First-principles data

Fm-3m HoS(100) on Cmcm TiSi2(010) was studied in r2SCAN+rVV10, where its shortest nearest-neighbour distance across the interface equals 2.81 Å and its interfacial contact potential equals -2.93 eV.
Within r2SCAN+rVV10, AlP(110) covered by TaB$_2$(10$\bar{1}$1) is found to have a shortest nearest-neighbour distance across the interface of 1.97 Å and a potential step due to the interface dipole of 0.02 eV.
Within r2SCAN+rVV10, Pm-3m HoMg(110) on Ia-3 Y2O3(110) is found to have a shortest nearest-neighbour distance across the interface of 2.14 Å and a potential step due to the interface dipole of 2.64 eV.
Within r2SCAN+rVV10, I41/amd YSi2(103) on R-3m YOF(0001) is found to have a shortest nearest-neighbour distance across the interface of 2.33 Å and a potential step due to the interface dipole of 0.69 eV.
Within r2SCAN+rVV10, P63/mmc Ti3Al(0001) on R-3m Sb2Te3(0001) is found to have a shortest nearest-neighbour distance across the interface of 2.64 Å and a potential step due to the interface dipole of 0.04 eV.
Fm-3m Ni(111) on Pa-3 MgSe2(110) was studied in r2SCAN+rVV10, where its shortest nearest-neighbour distance across the interface equals 2.20 Å and its potential step due to the interface dipole equals 0.00 eV.
Within r2SCAN+rVV10, c-BN(110) covered by NbIr(101) is found to have a shortest nearest-neighbour distance across the interface of 2.09 Å and a potential step due to the interface dipole of -0.70 eV.
MgF$_2$(100) covered by V$_5$Si$_3$(100) was studied in r2SCAN+rVV10, where its shortest nearest-neighbour distance across the interface equals 2.06 Å and its potential step due to the interface dipole equals -0.50 eV.
rhombohedral InSe(0001) covered by TiSi$_2$(001) (Fddd) was studied in r2SCAN+rVV10, where its shortest nearest-neighbour distance across the interface equals 2.80 Å and its potential step due to the interface dipole equals -0.60 eV.
Within r2SCAN+rVV10, P6/mmm YSi2(11-20) on P63/mmc YSF(0001) is found to have a shortest nearest-neighbour distance across the interface of 2.21 Å and a potential step due to the interface dipole of -0.61 eV.
RuGe(110) covered by ScPt(110) was studied in r2SCAN+rVV10, where its shortest nearest-neighbour distance across the interface equals 2.48 Å and its potential step due to the interface dipole equals -1.40 eV.
Within r2SCAN+rVV10, FeAs$_2$(101) covered by LiGa(100) is found to have a shortest nearest-neighbour distance across the interface of 2.52 Å and a potential step due to the interface dipole of -1.23 eV.